{"formula": "CrRh3O6", "sg": "R-3", "xc": "Boltzmann equation in r2SCAN", "share of the lattice thermal conductivity that is tunnelling between modes at 300 K by the Boltzmann equation in r2SCAN [%]": 1.00, "mean width of the phonons, as a share of their frequency, at 300 K by the Boltzmann equation in r2SCAN [%]": 0.50}